First-principles data

* Ba2RbCsP2 [P-4m2]: PBEsol hole mass (harmonic mean over directions) 0.930 m_e, shear modulus (Hill average) 7.48 GPa, Young's modulus (Hill average) 20.28 GPa, elastic constant C11 33.50 GPa, elastic constant C12 23.50 GPa
* CdBe2Te3 [I4/mmm]: r²SCAN+SOC density of states within about 0.2 eV of the Fermi level 0.325 states/eV per atom
* Hf5TiC2N4 [C2/m], +1% biaxial strain in the (001) plane: r²SCAN lattice constant a 16.68 Å, lattice constant b 3.221 Å, lattice constant c 5.526 Å, density 12.10 g/cm³, mean distance to the nearest neighbour 2.241 Å, shortest distance from C to its first shell of neighbours 2.220 Å
* PtPu [Pm-3m]: LDA density of states within about 0.2 eV of the Fermi level 3.773 states/eV per atom, mean Fermi velocity 1.446 10⁵ m/s, spin polarisation near the Fermi level 87.40 %, largest spin moment on one atom 5.080 μB
* Be2ZnS2Se [C222]: PBEsol bulk modulus 93 GPa
* RbGeO [I4/mmm], at 1 gigapascals: r²SCAN change in volume -4.444 %
* CoRh8 [I4/mmm]: PBEsol (remark: doubtful: the run may have ended in a false, metastable or unconverged electronic or spin state) lattice constant a 7.956 Å, lattice constant c 3.748 Å, density 12.35 g/cm³, mean distance to the nearest neighbour 2.626 Å, shortest distance from Co to its first shell of neighbours 2.632 Å, longest distance from Co to its first shell of neighbours 2.635 Å
* YLa7O12 [Pm], +1.6% biaxial (001) strain at constant perpendicular cell length: HSE06 mean distance to the nearest neighbour 2.387 Å, shortest distance from La to its first shell of neighbours 2.341 Å, longest distance from La to its first shell of neighbours 2.814 Å